Calculated properties

compound  space group  system  method  remark  result
La4Bi3Te  P2/c  -0.5% biaxial strain in the (100) plane  r2SCAN  -  lattice parameter along the a axis 8.137 Å; b 9.319 Å; c 8.070 Å; theoretical density 7.535 g/cc; average nearest-neighbour interatomic distance 3.290 Å; d_min(Bi–first shell) 3.278 Å
A15 Nb3Al  -  P = 4.5 GPa  HISS  -  density of electronic states g(E) within roughly 0.2 eV on either side of the Fermi level 1.203 states/eV per atom
CuAuIn  Imma  -  r2SCAN  -  cell volume per atom 19.2 Å³ per atom
BaIrGa2  P63/mmc  -  LDA  doubtful: it includes the strain energy of another functional's geometry  ΔEf -0.49 eV/atom